First-principles data

Task: estimate the PBEsol result for a (11$\bar{2}$0)-oriented CrNbCN surface [R3m, rhombohedral] (6.1 Å thick film).
Answer: density of electronic states g(E) within roughly 0.2 eV on either side of the Fermi level 0.558 states/eV per atom, spin polarization near E$_{F}$ 8.53 % and maximum atom-resolved spin moment 0.773 Bohr magnetons

Q: What does r2SCAN give for the (110) surface of ZrTa3Ga2 [Fmm2] (6.7 Å film)?
A: The density of electronic states g(E) within roughly 0.2 eV on either side of the Fermi level is 0.838 states/eV per atom.

Q: What does r2SCAN give for a (100)-oriented film of InSnBi (thickness ≈ 9 Å) (remark: doubtful)?
A: The density of electronic states g(E) within roughly 0.2 eV on either side of the Fermi level is 0.473 states/eV per atom.

Task: estimate the HSEsol result for a (10-11) film of Ti4Mo3 (about 11 Å thick ({433} on the underlying cubic axes), with Hf for the outermost Ti).
Answer: density of electronic states g(E) within roughly 0.2 eV on either side of the Fermi level 0.890 states/eV per atom